Computed values

crystal, space group, case, method, remark, energy of substitution [eV]
AuAgS4, "P2/c, No. 13", "P at the S position (site 1 of 2), site fraction 1/16", r2SCAN+D3(BJ), doubtful: it includes the strain energy of another functional's geometry, 0.72